Computed values

## monoclinic InGa5P3SbAs2 (space group Pm)
PBE+SOC results
remark: doubtful: it includes the strain energy of another functional's geometry
enthalpy of mixing ΔH_mix from the Pm end members InGa5P3As3 and InGa5P3Sb3: 7.595 meV per atom